DFT results

r2SCAN+rVV10 gives Os(Ru) in Ni2Rh5Ru [I4/mmm] (1 of 4 replaced) a density of states within about 0.4 eV of the Fermi level of 1.031 states/eV per atom, a spin polarisation near the Fermi level of -13.05 %, a net spin moment of the cell of 22.14 μB and a largest spin moment on one atom of 1.248 μB.
HISS gives neutral V(F) (site 2 of 3) in Ag2K3F7 [Ccce] (24 atoms/cell) a density of states within about 0.4 eV of the Fermi level of 0.210 states/eV per atom.
BLYP predicts that IrBa2O6 [P63mc] has a density of states within about 0.4 eV of the Fermi level of 0.617 states/eV per atom.
GGA-PBEsol predicts that SrPd2Ga [R-3m] has a density of states within about 0.4 eV of the Fermi level of 0.397 states/eV per atom.